DFT results

hcp titanium, vanadium at a substitutional site / DFT (PBEsol) / solute local moment 0.0 μ_B / change in total magnetic moment due to the defect 0.0 μ_B
antipolar orthorhombic (Pbca) Hf0.5Zr0.5O2 with Mg on 6.25% of the cation sites and compensating vacancies on 3.12% of the O sites, stress-free, one quasi-random Hf15Zr15Mg2O62 cell / r2SCAN meta-GGA (remark: not checked against measurements) / energy referenced to the polar Pca21 structure -8.3 meV per formula unit
low-density amorphous structure of InGaZnO4 at 5.53 grams per cubic centimetre, O atom (bonded to 1 Ga and 3 Zn; 2.75 Å from the defect) at interstitial H (charge +1; as a hydroxyl; nearest metals Zn at 2.4 Å, Zn at 2.4 Å, Zn at 2.4 Å, Ga at 2.4 Å and In at 2.7 Å) / HSE06 on r2SCAN geometries (remark: such values missed their lab check; a learned potential made the glass) / C_Q(¹⁷O) 2.21 MHz
gas-phase reaction CH3CHCHC(CH3)O → CH3C(O)CHCHCH2 + H / r2SCAN-D4//PBE0-D3(BJ) (remark: not checked against measurements) / molar reaction enthalpy at 298 K 328.7 kJ mol⁻¹
GaF3(01-12), fivefold site, reaction Ga(py)* + pyridine(g) → Ga(py)2* (py = pyridine) at a top Ga atom (originally bonded to 5 F), cell area 2.01 nm² / HSE06-D3(BJ)//r2SCAN+rVV10 (remark: not checked against measurements; a state may be metastable) / reaction energy of ligand uptake 0.22 eV
hexagonal Al5Mo (P6_322) / rev-vdW-DF2 / top of the phonon spectrum, neglecting LO/TO splitting 397 cm^-1 / ZPE 0.045 eV/atom / vibrational entropy S_vib(298 K), per mol f.u. 143.1 J/(mol K)
silicon (100) surface in the 2×1 reconstruction with one chlorine atom at each end of every dimer, etch step (*O)(*Si)(*SiCl)SiCl + Cl2(g) → (*O)(*Si)SiCl2 + *SiCl2 (Cl2 breaking the Si-Si dimer bond; O inserted in one of its back bonds), in-plane cell area of 1.18 nm² / HSE06-D3(BJ)//r2SCAN+rVV10 with a ωB97M-V cluster correction (remark: r2SCAN+rVV10 missed its lab check on barriers; a lower path may exist) / activation energy from the adsorbed state 1.02 eV / barrier height relative to the separated reactants 0.83 eV / effective barrier (largest energy rise from an earlier to a later state along the pathway) 1.02 eV
gas-phase reaction CrO2(NEt2)2 → CrO2(NEt2) + NEt2 / a collision-limit estimate on r2SCAN-D4//PBE0-D3(BJ) (remark: not checked against measurements) / log10 of the upper-bound first-order rate constant (s⁻¹) in the high-pressure limit at 200 °C -6.3 / log10 of the upper-bound first-order rate constant (s⁻¹) in the high-pressure limit at 300 °C -1.5 / log10 of the upper-bound first-order rate constant (s⁻¹) in the high-pressure limit at 400 °C 1.8
F⁻-induced Si–C bond rupture in Si(OH)3-CH2SiH3 (a molecular model of SiC or SiCO) in aqueous media, explicit solvation by 2 further H2O, 1 mol dm⁻³ etchant, by an associative mechanism / DLPNO-CCSD(T)/CBS//B3LYP-D4 plus ωB97M-V/SMD solvation (remark: this method missed its lab check) / Gibbs free energy barrier at 25 °C (largest rise from the reactants or any preceding minimum) 115.1 kJ mol⁻¹ / log10 of the per-bond transition state theory rate in s⁻¹ at 25 °C in 1 M etchant -7.4
Al(CH3CH(CH2)CH3)3I* → Al(CH3CH(CH2)CH3)3* + I* on the Al-terminated Al3Ta(110) surface / r2SCAN+rVV10//rev-vdW-DF2 (remark: the same calculation in rev-vdW-DF2 missed its lab check; only an estimate, as no saddle converged) / forward barrier E_a,fwd, referenced to the adsorbed reactant 0.43 eV
Hf–O bond cleavage by F⁻ in the hafnium silicate cluster model HfF3-OSi(OH)3 in aqueous solution, 3 added explicit waters, c(etchant) = 1 mol/L, via initial addition of the new group to the metal / PBE0-D3(BJ)/SMD//B3LYP-D4 (remark: this method missed its lab check; includes the metal's uptake of water; the metal may hold too few waters; forms with a further bridge, which can be much lower, were left out) / ΔG_RC relative to isolated reactants (T = 25 °C) -86.2 kJ mol⁻¹ / first transition-state free energy referenced to the reactants at infinite separation (hafnium–fluorine bond formation, 25 °C) -45.9 kJ mol⁻¹ / Gibbs free energy of the first intermediate (bond intact, new non-water ligand on the metal) relative to the separated reactants at 25 °C -107.8 kJ mol⁻¹ / Gibbs free energy change from the isolated reactants to the second transition state (involving 2 H transfers) at 25 °C -77.4 kJ mol⁻¹ / Gibbs free energy change at 25 °C from the separated reactants to the second intermediate, with the bond intact and a new non-water ligand on the metal center -81.8 kJ mol⁻¹ / ΔG of the product complex vs. separated reactants (25 °C) -88.2 kJ mol⁻¹
N vacancy with added F near the interface of SiO2 on the polar faces of GaN, Ga-face GaN(0001)/SiO2, interface no. 1, 1.3 Å on the GaN side / r2SCAN meta-GGA (remark: one site in one model; the defect moves or rebonds away from this site; includes a wider rearrangement of the stack; its rebonding leaves an atom further out short of a bond; its depth differs with its charge; not checked against measurements) / energy released on binding a free F atom, with the defect in charge state +2 both before and after 4.66 eV / E_b vs. free F atom (E_F = E_V of GaN, positive when bound) 3.20 eV / energy cost of removing the bound F as a free atom with E_F at mid-gap of GaN 4.38 eV
RuCl2(CO)3 on Ru/Si-terminated RuSi(110) (CsCl prototype) / detailed balance with unit sticking on RPBE//rev-vdW-DF2 (remark: the same calculation in rev-vdW-DF2 missed its lab check on binding energies) / log₁₀ of the desorption rate coefficient in s⁻¹ at 200 °C 6.4 / log₁₀ of the desorption rate coefficient in s⁻¹ at 300 °C 8.4 / log₁₀ of the desorption rate coefficient in s⁻¹ at 400 °C 9.9
gaseous In(PH3)⁻, anion of: (phosphine)indium / ωB97M-V//ωB97X-D3(BJ) / spin degeneracy of the electronic ground state 3
formation of the SiH3⁺/Si(SiH3)3⁻ ion pair in electron collisions with free Si5H12 molecules / ωB97M-V//ωB97X-D3(BJ) (remark: not checked against measurements) / thermodynamic threshold (T = 0 K) 8.59 eV
Al cluster with 6 atoms on θ-TaN(0001), the next N sites being fully occupied by NH, lowest-energy structure found, unreacted with the surface / DFT (PBEsol) (remark: the same calculation in r2SCAN+rVV10 missed its lab check; rests on an intact structure that is metastable against reacting with the surface; an idealized termination) / fragmentation energy into adsorbed clusters of 4 and 2 atoms -0.49 eV
amorphous mixed oxide of indium, gallium and zinc in the atomic proportions 4:1:1, In atom (bonded to 6 O at 2.10 to 2.33 Å), no defects, quench #1 / r2SCAN with semicore states (remark: such values missed their lab check, which had only other elements; a learned potential made the glass; the sign means little, as η is near 1) / ¹¹⁵In nuclear quadrupole coupling constant (C_Q) 179 MHz
porous organosilicate glass (SiCOH) with a CH3:Si ratio of 2:3 (Si27C18O45H54 model), one Ar atom, guest at the saddle point, in the migration bottleneck of one glass model, centred 2.52 Å from the nearest atom before gas insertion, tightest contact Ar to H 2.83 Å / r2SCAN+rVV10 (remark: the glass is a bond-switching model) / rigid-host harmonic ω_max of the guest 70 cm^-1 / ω_harm of the guest (2nd highest mode, fixed host) 50 cm^-1
amorphous mixed oxide of indium, gallium and zinc in the atomic proportions 2:1:2, O atom (neighbours Ga at 1.88 Å (which has 4 O), Ga at 1.89 Å (4 O), Zn at 1.99 Å (4 O)), undefected host, quenched structure no. 1, broadening width 1 eV, energies corrected to reproduce the experimental peak in ZnO / r2SCAN with a full core hole (remark: such values missed their lab check; a learned potential made the glass) / O K-edge absorption threshold (taken at a cross-section of 0.25 Mb) 532.84 eV / O K-edge XAS centroid (528–548 eV) 538.43 eV / E_peak (O K-edge XAS, peak 1 of 3) 534.8 eV / O K-edge absorption peak energy (2nd of 3 peaks) 536.9 eV / position of the 3rd of 3 oxygen K-edge X-ray absorption peaks 543.9 eV
Si0.5Ge0.5(100)-(2×1), with one H on each dimer atom versus amorphous SiO2 with 4.1 OH per nm², initial uptake of PCl3 with no inhibitor, P_prec = 10 Pa / transition-state theory on HSE06-D3(BJ)//r2SCAN+rVV10 (no better than guessing on published processes) (remark: r2SCAN+rVV10 missed its lab check on sticking probabilities; first steps on ideal surfaces, not a film's selectivity; one patch of a glass that a learned potential made; the limits are for a further step that takes 1 s or no time; the slab has a lower form; this approach missed its lab check on selectivity; uptake on H-terminated SiGe may be too low) / lower limit of [log10 R_uptake(H-terminated SiGe) − log10 R_uptake(SiO2)] at 500 °C -0.6 / lower limit of [log10 R_uptake(H-terminated SiGe) − log10 R_uptake(SiO2)] at 600 °C -1.7 / upper bound on log10 of the uptake rate ratio of H-terminated SiGe to SiO2 at 500 °C 0.4 / upper bound on log10 of the uptake rate ratio of H-terminated SiGe to SiO2 at 600 °C 0.3
amorphous In-Ga-Zn oxide (In:Ga:Zn = 10:1:1), O atom (bonded to 3 In and 1 Zn; 3.09 Å from the defect) at interstitial H (charge -1; as a hydroxyl; nearest metals In at 2.6 Å, Ga at 2.7 Å, In at 2.7 Å, In at 2.7 Å and In at 2.8 Å) / HSE06 on r2SCAN geometries (remark: such values missed their lab check; a learned potential made the glass; it may ionize in a larger cell; metals trap two of the electrons, and in HSE06 such forms are almost never as stable as charge +1) / C_Q(¹⁷O) 4.86 MHz
6R-calcium digermanide (R-3m), geometry optimized at the r²SCAN level / r2SCAN + spin-orbit coupling / ρ₀λ product along a (constant mean free path approximation) 93.8 ×10⁻¹⁶ Ω m² / c-axis ρ₀λ figure of merit in the constant-mean-free-path approximation 140 ×10⁻¹⁶ Ω m² / ρλ product (constant mean free path, from the direction-averaged conductivity) 105 ×10⁻¹⁶ Ω m²
tetragonal molybdenum disilicide (I4/mmm), point defect Ti_Mo / LAK + defect scattering theory (remark: not checked against measurements; only the initial slope, as a whole at.% may add far less; may not be converged with the cell's size) / average residual resistivity per at.% over crystal directions, dilute limit 102 μΩ cm per at.%
cubic aluminum antimonide (F-43m), shear displacement of 1/2[1-10] across the (111) slip plane, shuffle-set slip, ε_zz = +3% (z along the slip-plane normal), with the work term for the corresponding constant stress / PBEsol on r2SCAN geometries (remark: not checked against measurements) / unstable stacking fault energy γ_usf with relaxation only normal to the slip plane 837 mJ/m²
wurtzite AlN with Y on 16.7% of the cation sites, (0001) film at -1% biaxial strain, one quasi-random Al40Y8N48 cell / r2SCAN+rVV10 / mean Born effective charge of Al, ⊥ c 2.57 e / average cc component of the Born effective charge tensor of Al 2.69 e / mean Born effective charge of Y, ⊥ c 3.24 e / average cc component of the Born effective charge tensor of Y 3.39 e / mean Born effective charge of N, ⊥ c -2.68 e / average cc component of the Born effective charge tensor of N -2.81 e
amorphous mixed oxide of indium, gallium and zinc in the atomic proportions 5:1:6, O atom (neighbours Zn at 1.94 Å (which has 4 O), In at 2.05 Å (3 O), In at 2.11 Å (5 O); 3.86 Å from the defect) at an O vacancy (charge +1; the missing O was bonded to 1 In and 3 Zn; nearest metals In at 2.0 Å, Zn at 2.4 Å, Zn at 2.5 Å, Zn at 2.7 Å and Zn at 3.7 Å) / LAK on r2SCAN geometries (remark: a learned potential made the glass; this form is never the stable one in HSE06) / s-projected atomic spin population (PAW sphere) 0.003 electrons / p-orbital spin population in the atom's PAW sphere 0.049 electrons
amorphous Si2N2O surface terminated with 1.7 NH2, 3.4 OH and 3.4 NH groups per nm², reaction N-H* + Si3H8 → N-SiH2(SiH3)* + SiH4, supercell area of 1.18 nm² / ωB97M-V//r2SCAN+rVV10 (remark: r2SCAN+rVV10 missed its lab check on barriers; its edge-sharing tetrahedra may be unusually reactive; one patch of a glass that a learned potential made; the slab has a lower form) / activation barrier from the adsorbed state 1.78 eV / TS energy relative to separated reactants 1.09 eV
adsorbed 1,5-COD layer on Ru(0001), 1.59 nm² cell, cod: 1,5-cyclooctadiene / rev-vdW-DF2 (remark: lies above a mixture of thinner and denser layers in rev-vdW-DF2) / Φ(θ = 2.5 nm⁻²) 3.34 eV / Bader net charge per adsorbed species (mean) at 2.5/nm² -0.48 e
β-Ga2O3:F (C2/m) with [F] = 1.6×10²¹ cm⁻³ (2.78% of the O sites), charge-neutral periodic doping, site bonded to 3 gallium atoms (1 tetrahedral), cell fixed to the undoped r2SCAN lattice, dopant site symmetry m, no spin-orbit interaction / r2SCAN meta-GGA (remark: not checked against measurements; another form is close in energy, and other methods may prefer it) / VBM energy of the doped crystal relative to the pristine VBM, after alignment at the host cores -0.048 eV / valence-band-edge spectral weight after doping 93 % / fluorine character of the valence band edge 0.1 % / ΔE_CBM (doped minus undoped, host cores aligned) -0.138 eV / conduction-band-edge spectral weight after doping 99 % / F contribution to the conduction band minimum 0.8 %
intermediate complex in the ligand exchange RuCl2(CO)3 + BH3 → RuHCl(CO)3 + BH2Cl in the gas phase, S = 0, new bonds formed and old bonds not yet broken / PW6B95-D3(BJ)//ωB97X-D3(BJ) (remark: not checked against measurements) / relative enthalpy at 298 K (vs. separated reactants) -173.2 kJ mol⁻¹
3C-SiC (F-43m) with Ga on 0.926% of the C sites (4.5×10²⁰ cm⁻³), periodic array of neutral dopants, at the undoped r2SCAN lattice, no spin-orbit coupling / LAK on r2SCAN geometries (remark: not checked against measurements) / Ga contribution to the conduction band minimum 1.1 % / CBM spin splitting (minority − majority) 0.005 eV
(0001) face of beta-Si3N4 bearing 6.0 NH2 and 6.0 NH species per square nanometre, surface N atom (bonded to H and Si, and to Si of the adsorbate; level with the adsorbate-free surface's top heavy atom) beside the adsorbed product of the step N-H* + N-Si(SiCl3)Cl2* → (N)2Si(SiCl3)Cl* + HCl (earlier: Si2Cl6 binds at N-H and loses Cl as HCl; SiCl3 = trichlorosilyl), adsorption density 0.67 nm⁻² / HSE06 ΔSCF on r2SCAN+rVV10 geometries (remark: its lab check passed, but had no case like this; the product may have lower forms) / N 1s BE (vs. E_vac of the adsorbate-free surface, one-point calibration to experiment) 401.46 eV / N 1s relative binding energy (substrate line set to zero) 1.03 eV